According to PBEsol, intermetallic Ti2TaMoCu2 [P4mm] has a heat of formation of -0.15 eV/atom. According to SevenNet-l3i5 (machine-learned potential), HfTi2O6 [C2/m] has a heat of formation of -3.16 eV/atom.